Calculated properties

compound; case; theory; result
gaseous AsH2(tBu); name: (tert-butyl)arsine; ωB97X-D3(BJ); "As–H distance (center to ligand) 1.522 angstrom; As–C distance (center to ligand) 1.983 angstrom; ∠C–As–H 96 degrees; H–As–H valence angle 93 degrees"
gaseous AsH(OMe)⁺; singlet, cation of: hydrido(methoxo)arsenic; ωB97X-D3(BJ); "As–H distance (center to ligand) 1.536 angstrom; As–O distance 1.674 angstrom; ∠H–As–O 97 degrees"
gaseous AsH(SiH3); name: hydrido(silyl)arsenic; ωB97X-D3(BJ); "As–H distance (center to ligand) 1.522 angstrom; As–Si distance 2.343 angstrom; ∠H–As–Si 91 degrees"
gaseous AsH2(OH); -; PBE0-D3(BJ); "d_As-H (central atom-ligand bond) 1.532 angstrom; d_As-O (central atom-ligand bond) 1.796 angstrom; intrinsic atomic orbital partial charge on the central arsenic 0.51 e; central-atom As charge from Bader charge analysis 1.19 e"
gaseous AsHBr⁻; singlet, anion of: bromohydridoarsenic; ωB97X-D3(BJ); "As–H distance 1.530 angstrom; As–Br distance 2.446 angstrom; ∠Br–As–H 92 degrees"
gaseous AsH(NMe2); name: (dimethylamido)hydridoarsenic; ωB97X-D3(BJ); "As–H distance (center to ligand) 1.522 angstrom; As–N distance 1.819 angstrom; ∠H–As–N 94 degrees"